Formula, Symmetry, Case, Method, Remark, Ionization potential [eV], experiment
KO3Cl (100), No. 62, 13.8 Å thin film, r2SCAN, -, 6.80, -
orthorhombic tridymite (SiO2), C2221, "(110) surface, 13.1 Å film", PBEsol, -, 6.46, SiO2 (amorphous): ionisation energy = 9.4 eV
BN, -, "(110) film, about 8 Å thick, with Al for the outermost B", PBEsol, -, 2.84, -
BeCdZnSe3 (11-20), No. 156, 4.0 Å thin film, HSE06@PBE, -, 6.64, -
HfZrO4 (010), No. 11, 7.1 Å thin film, PBE, -, 5.78, -
SnGeO4 (100), No. 113, 9.2 Å thin film, PBEsol, -, 7.98, -
Ge (001), -, H-terminated 7.2 Å slab, LDA, -, 5.15, -
anti-CdCl2-type Cs2O (11-20), -, 4.1 Å thin film, r2SCAN+D4, -, 1.95, -
YInN2, I41/amd, "(001) surface, 7.0 Å film", HSE06, "doubtful: the step to a band edge, which was taken from another method's bands, may not hold here", 4.20, -
GeSi3C3Sn (11-20), No. 156, 8.3 Å thin film, PBE, -, 4.30, -
1T-SnSe2, P-3m1, "sheet, 2 layers", r2SCAN+rVV10, -, 6.28, -
Ge2Si5C (100), No. 82, 5.3 Å thin film, SCAN, -, 5.07, -
LiInS2, -, "(11-20) film, about 8 Å thick (on the ordered crystal's own axes)", r2SCAN, -, 6.69, -
CdO (001), No. 136, 5.4 Å thin film, PBEsol+D3, -, 5.18, -
In2GaAlSe6, No. 8, "isolated sheet, layer count 1", HSE06@PBE, -, 5.87, -
WMoO6, No. 6, "isolated sheet, layer count 1", PBE, doubtful, 8.15, -